HSE06 predicts that AgZn2AlTe4 (I-42m, no. 121) has an atomic volume of 29.9 Å^3/atom.